Q: What does r2SCAN+rVV10 give for BaSrCuGa intermetallic (R3m)?
A: The interband part of Im ε(ω) at a photon energy of 0.5 eV is 46, the interband part of Im ε(ω) at a photon energy of 0.75 eV is 41, the interband part of Im ε(ω) at a photon energy of 1 eV is 42, the interband part of Im ε(ω) at a photon energy of 1.25 eV is 29, the interband part of Im ε(ω) at a photon energy of 1.5 eV is 18 and the interband part of Im ε(ω) at a photon energy of 2 eV is 8.6.

Q: What does r2SCAN+rVV10 give for C20H28AuS6 (P-1)?
A: The interband part of Im ε(ω) at a photon energy of 0.5 eV is 0.00, the interband part of Im ε(ω) at a photon energy of 0.75 eV is 2.7, the interband part of Im ε(ω) at a photon energy of 1 eV is 3.4, the interband part of Im ε(ω) at a photon energy of 1.25 eV is 0.28, the interband part of Im ε(ω) at a photon energy of 1.5 eV is 0.49 and the interband part of Im ε(ω) at a photon energy of 2 eV is 0.08.

Task: estimate the r2SCAN result for Na8AuHg2 intermetallic (C2/m).
Answer: interband part of Im ε(ω) at a photon energy of 0.5 eV 25, interband part of Im ε(ω) at a photon energy of 0.75 eV 19, interband part of Im ε(ω) at a photon energy of 1 eV 14, interband part of Im ε(ω) at a photon energy of 1.25 eV 31, interband part of Im ε(ω) at a photon energy of 1.5 eV 23 and interband part of Im ε(ω) at a photon energy of 2 eV 7.0

Q: What does r2SCAN give for scandium gallium sulfide (Sc8GaS4) (I4/m)?
A: The interband part of Im ε(ω) at a photon energy of 0.5 eV is 45, the interband part of Im ε(ω) at a photon energy of 0.75 eV is 50, the interband part of Im ε(ω) at a photon energy of 1 eV is 32, the interband part of Im ε(ω) at a photon energy of 1.25 eV is 24, the interband part of Im ε(ω) at a photon energy of 1.5 eV is 16 and the interband part of Im ε(ω) at a photon energy of 2 eV is 13.

Q: What does r2SCAN give for Ti4Nb4Mo (I4/mmm)?
A: The interband part of Im ε(ω) at a photon energy of 3 eV is 16 and the interband part of Im ε(ω) at a photon energy of 5 eV is 13.

Q: What does r2SCAN give for Zr2NbAl intermetallic (P4/mmm)?
A: The interband part of Im ε(ω) at a photon energy of 3 eV is 18 and the interband part of Im ε(ω) at a photon energy of 5 eV is 9.1.

Task: estimate the r2SCAN result for La2Ru2GaSn intermetallic (Cm).
Answer: interband part of Im ε(ω) at a photon energy of 3 eV 13 and interband part of Im ε(ω) at a photon energy of 5 eV 9.3

Q: What does r2SCAN give for HfZr3 intermetallic (Pmmn)?
A: The interband part of Im ε(ω) at a photon energy of 0.5 eV is 30, the interband part of Im ε(ω) at a photon energy of 0.75 eV is 55, the interband part of Im ε(ω) at a photon energy of 1 eV is 41, the interband part of Im ε(ω) at a photon energy of 1.25 eV is 38, the interband part of Im ε(ω) at a photon energy of 1.5 eV is 35 and the interband part of Im ε(ω) at a photon energy of 2 eV is 29.

Task: estimate the r2SCAN result for TlTe2O6 (Fd-3m).
Answer: interband part of Im ε(ω) at a photon energy of 3 eV 0.16 and interband part of Im ε(ω) at a photon energy of 5 eV 2.0

Task: estimate the r2SCAN result for LaZn2Si2 (I4/mmm).
Answer: interband part of Im ε(ω) at a photon energy of 0.5 eV 35, interband part of Im ε(ω) at a photon energy of 0.75 eV 34, interband part of Im ε(ω) at a photon energy of 1 eV 19, interband part of Im ε(ω) at a photon energy of 1.25 eV 21, interband part of Im ε(ω) at a photon energy of 1.5 eV 28 and interband part of Im ε(ω) at a photon energy of 2 eV 20

Task: estimate the r2SCAN result for cerium copper germanide (CeCuGe) (P6_3/mmc).
Answer: interband part of Im ε(ω) at a photon energy of 0.5 eV 9.3, interband part of Im ε(ω) at a photon energy of 0.75 eV 11, interband part of Im ε(ω) at a photon energy of 1 eV 29, interband part of Im ε(ω) at a photon energy of 1.25 eV 33, interband part of Im ε(ω) at a photon energy of 1.5 eV 24 and interband part of Im ε(ω) at a photon energy of 2 eV 16

Task: estimate the r2SCAN result for magnesium copper nitride (Mg2CuN) (Cmcm).
Answer: interband part of Im ε(ω) at a photon energy of 0.5 eV 15, interband part of Im ε(ω) at a photon energy of 0.75 eV 14, interband part of Im ε(ω) at a photon energy of 1 eV 19, interband part of Im ε(ω) at a photon energy of 1.25 eV 18, interband part of Im ε(ω) at a photon energy of 1.5 eV 9.4 and interband part of Im ε(ω) at a photon energy of 2 eV 9.2

Q: What does r2SCAN give for Y3Pt2Au (P4/mmm)?
A: The interband part of Im ε(ω) at a photon energy of 3 eV is 5.9 and the interband part of Im ε(ω) at a photon energy of 5 eV is 12.

Q: What does r2SCAN give for Ba2PdSn2 intermetallic (C2/m)?
A: The interband part of Im ε(ω) at a photon energy of 0.5 eV is 15, the interband part of Im ε(ω) at a photon energy of 0.75 eV is 18, the interband part of Im ε(ω) at a photon energy of 1 eV is 15, the interband part of Im ε(ω) at a photon energy of 1.25 eV is 18, the interband part of Im ε(ω) at a photon energy of 1.5 eV is 18 and the interband part of Im ε(ω) at a photon energy of 2 eV is 16.

Task: estimate the r2SCAN result for TaRh2Au intermetallic (P4/mmm).
Answer: interband part of Im ε(ω) at a photon energy of 3 eV 34 and interband part of Im ε(ω) at a photon energy of 5 eV 8.0

Task: estimate the r2SCAN result for Rh12Ir3Cu intermetallic (P4/mmm).
Answer: interband part of Im ε(ω) at a photon energy of 0.5 eV 294, interband part of Im ε(ω) at a photon energy of 0.75 eV 139, interband part of Im ε(ω) at a photon energy of 1 eV 75, interband part of Im ε(ω) at a photon energy of 1.25 eV 56, interband part of Im ε(ω) at a photon energy of 1.5 eV 48 and interband part of Im ε(ω) at a photon energy of 2 eV 33